Simulation summary

DFT-PBEsol gives ZnLi4Hf (space group #216) a density ρ of 4.850 g cm⁻³, a mean nearest-neighbour distance of 2.674 Å, a cell length a of 7.192 Å and an average of the 6 shortest interatomic distances from the Li site of 2.543 Å.
DFT-HSE06 predicts that Pb4GeSe2Te3 (space group #107) has a density ρ of 7.579 g cm⁻³, a mean nearest-neighbour distance of 2.933 Å, a cell length a of 4.438 Å, a unit-cell parameter c of 32.09 Å and an average of the 6 shortest interatomic distances from the Ge site of 3.114 Å.
DFT-r2SCAN gives YCo2Mg3 (space group P6/mmm) a density ρ of 4.000 g cm⁻³, a mean nearest-neighbour distance of 2.748 Å, a cell length a of 5.696 Å, a unit-cell parameter c of 4.131 Å and an average of the 6 shortest interatomic distances from the Co site of 2.640 Å.
DFT-r2SCAN predicts that InB3SbAs3 (space group #1) has a density ρ of 5.658 g cm⁻³, a mean nearest-neighbour distance of 2.177 Å, a cell length a of 6.421 Å, a lattice parameter b of 7.327 Å, a unit-cell parameter c of 7.468 Å and an average of the 4 shortest interatomic distances from the B site of 2.203 Å.
DFT-HSE06 predicts that Sr2CoN2O8 (space group C2/m) has a density ρ of 3.809 g cm⁻³, a mean nearest-neighbour distance of 1.597 Å, a cell length a of 11.47 Å, a lattice parameter b of 4.840 Å, a unit-cell parameter c of 6.297 Å and an angle between the a and c axes of the conventional cell of 103.3 degrees.
DFT-r2SCAN predicts that BaSrInSbO6 (space group F-43m) has a density ρ of 6.647 g cm⁻³, a mean nearest-neighbour distance of 2.180 Å, a cell length a of 8.228 Å and an average of the 6 shortest interatomic distances from the In site of 2.136 Å.
DFT-HSE06 gives MoSr2O5 (space group #5) a density ρ of 4.181 g cm⁻³, a mean nearest-neighbour distance of 1.986 Å, a cell length a of 10.76 Å, a lattice parameter b of 4.705 Å, a unit-cell parameter c of 6.595 Å and an angle between the a and c axes of the conventional cell of 123.4 degrees.
DFT-PBEsol predicts that Na2TlInBr4 (space group Imma) has a density ρ of 4.664 g cm⁻³, a mean nearest-neighbour distance of 3.063 Å, a cell length a of 8.831 Å, a lattice parameter b of 8.839 Å and a unit-cell parameter c of 12.49 Å.
DFT-HSE06 gives Pb2SrSe3 (space group #71) a density ρ of 6.836 g cm⁻³, a mean nearest-neighbour distance of 3.098 Å, a cell length a of 4.392 Å, a lattice parameter b of 6.196 Å, a unit-cell parameter c of 13.19 Å and an average of the 6 shortest interatomic distances from the Pb site of 3.101 Å.
DFT-PBEsol predicts that Ni6TaSi (space group #123) has a density ρ of 10.44 g cm⁻³, a mean nearest-neighbour distance of 2.471 Å, a cell length a of 3.567 Å, a unit-cell parameter c of 7.013 Å and an average of the 12 shortest interatomic distances from the Ta site of 2.540 Å.
DFT-PBEsol gives NaLiSO4 (space group #82) a density ρ of 2.200 g cm⁻³, a mean nearest-neighbour distance of 1.674 Å, a cell length a of 5.081 Å, a unit-cell parameter c of 7.367 Å and an average of the 4 shortest interatomic distances from the Na site of 2.329 Å. In experiments on NaLiSO4 (hexagonal, P31c), the density is 2.54 g/cm³.
r2SCAN+D3(BJ) gives tetraarsenic trisulfide (space group #166) a density ρ of 4.472 g cm⁻³, a mean nearest-neighbour distance of 2.512 Å, a cell length a of 3.630 Å, a unit-cell parameter c of 77.28 Å and an As-site bond distance averaged over the first neighbor shell of 2.549 Å. In experiments on As4S3 (dimorphite (II), Pnma), the density is 3.58 g/cm³ (natural mineral).
DFT-r2SCAN gives In5MnYb (space group #123) a density ρ of 7.999 g cm⁻³, a mean nearest-neighbour distance of 2.935 Å, a cell length a of 4.703 Å, a unit-cell parameter c of 7.529 Å and an average of the 8 shortest interatomic distances from the Mn site of 2.819 Å.
DFT-r2SCAN gives BaPtSn (space group P213) a density ρ of 8.204 g cm⁻³, a mean nearest-neighbour distance of 2.828 Å, a cell length a of 7.148 Å and an average of the 4 shortest interatomic distances from the Ba site of 3.462 Å.
DFT-r2SCAN predicts that InTlF6 (space group #148) has a density ρ of 5.993 g cm⁻³, a mean nearest-neighbour distance of 2.095 Å, a cell length a of 5.241 Å, a unit-cell parameter c of 15.14 Å and an average of the 6 shortest interatomic distances from the In site of 2.084 Å.
DFT-r2SCAN predicts that Ba3GeO (space group Pm-3m) has a density ρ of 5.356 g cm⁻³, a mean nearest-neighbour distance of 2.910 Å, a cell length a of 5.374 Å and an average of the 2 shortest interatomic distances from the Ba site of 2.687 Å.
DFT-PBEsol predicts that NiW5 (space group #65) has a density ρ of 18.15 g cm⁻³, a mean nearest-neighbour distance of 2.648 Å, a cell length a of 4.325 Å, a lattice parameter b of 12.93 Å, a unit-cell parameter c of 3.199 Å and an average of the 8 shortest interatomic distances from the Ni site of 2.669 Å.
DFT-r2SCAN predicts that Cd3MgSe2Te2 (space group #156) has a density ρ of 5.076 g cm⁻³, a mean nearest-neighbour distance of 2.710 Å, a cell length a of 4.475 Å, a unit-cell parameter c of 14.61 Å and an average of the 4 shortest interatomic distances from the Cd site of 2.733 Å.
r2SCAN+rVV10 gives Ru2O2BrCl3 (space group #5) a density ρ of 4.649 g cm⁻³, a mean nearest-neighbour distance of 2.127 Å, a cell length a of 5.112 Å, a lattice parameter b of 11.49 Å, a unit-cell parameter c of 5.115 Å and an angle between the a and c axes of the conventional cell of 91.19 degrees.
HSE06+D3 predicts that fcc argon (space group #225) has a density ρ of 1.559 g cm⁻³. When it is measured, the density is 1636 kg/m³ (solid).
r2SCAN+rVV10 gives Ti2ReS3Se3 (space group Cm) a density ρ of 5.677 g cm⁻³, a mean nearest-neighbour distance of 2.449 Å, a cell length a of 12.72 Å, a lattice parameter b of 3.299 Å, a unit-cell parameter c of 9.956 Å and an angle between the a and c axes of the conventional cell of 120.5 degrees.
DFT-PBEsol predicts that PdLaO4 (space group #2) has a density ρ of 6.217 g cm⁻³, a mean nearest-neighbour distance of 1.845 Å, a cell length a of 3.923 Å, a lattice parameter b of 3.981 Å, a unit-cell parameter c of 6.071 Å and an average of the 4 shortest interatomic distances from the Pd site of 1.959 Å.
DFT-PBEsol predicts that Ga4Fe3Ru (space group #123) has a density ρ of 9.390 g cm⁻³, a mean nearest-neighbour distance of 2.492 Å, a cell length a of 2.906 Å, a unit-cell parameter c of 11.46 Å and an average of the 14 shortest interatomic distances from the Ga site of 2.672 Å.
DFT-r2SCAN gives SnCu3CdMg (space group #186) a density ρ of 7.619 g cm⁻³, a mean nearest-neighbour distance of 2.654 Å, a cell length a of 5.158 Å, a unit-cell parameter c of 8.440 Å and an average of the 6 shortest interatomic distances from the Sn site of 2.624 Å.
DFT-r2SCAN gives VMoB2 (space group Cc) a density ρ of 7.212 g cm⁻³, a mean nearest-neighbour distance of 2.032 Å, a cell length a of 8.819 Å, a lattice parameter b of 6.054 Å, a unit-cell parameter c of 6.214 Å and an angle between the a and c axes of the conventional cell of 110.7 degrees.
DFT-r2SCAN gives Sn2Na2O5 (space group #12) a density ρ of 4.154 g cm⁻³, a mean nearest-neighbour distance of 2.023 Å, a cell length a of 12.35 Å, a lattice parameter b of 3.738 Å, a unit-cell parameter c of 6.320 Å and an angle between the a and c axes of the conventional cell of 95.26 degrees.
DFT-PBEsol predicts that YRu2GeSi (space group I4mm) has a density ρ of 7.762 g cm⁻³, a mean nearest-neighbour distance of 2.521 Å, a cell length a of 4.167 Å, a unit-cell parameter c of 9.653 Å and an average of the 18 shortest interatomic distances from the Y site of 3.238 Å.
DFT-r2SCAN predicts that Pt2AuTe6 (space group P-31m) has a density ρ of 9.670 g cm⁻³, a mean nearest-neighbour distance of 2.727 Å, a cell length a of 7.119 Å, a unit-cell parameter c of 5.292 Å and an average of the 6 shortest interatomic distances from the Pt site of 2.714 Å.
DFT-r2SCAN predicts that Zn2Au4MnMg (space group #123) has a density ρ of 12.75 g cm⁻³, a mean nearest-neighbour distance of 2.759 Å, a cell length a of 4.501 Å, a unit-cell parameter c of 6.418 Å and an average of the 8 shortest interatomic distances from the Mg site of 2.773 Å.
DFT-r2SCAN gives PtLi3NaO4 (space group #1) (Cm site ordering, fraction of unlike pairs = 38%) a density ρ of 4.920 g cm⁻³ and a mean nearest-neighbour distance of 1.950 Å.
DFT-PBEsol gives LiVNO (space group Pmmn) a density ρ of 4.430 g cm⁻³, a mean nearest-neighbour distance of 1.972 Å, a cell length a of 2.829 Å, a lattice parameter b of 3.927 Å, a unit-cell parameter c of 5.931 Å and an average of the 6 shortest interatomic distances from the V site of 1.973 Å.
DFT-PBEsol gives MnAl6Ga2 (space group P-62m) a density ρ of 4.253 g cm⁻³, a mean nearest-neighbour distance of 2.531 Å, a cell length a of 7.104 Å, a unit-cell parameter c of 3.183 Å and an average of the 9 shortest interatomic distances from the Ga site of 2.740 Å.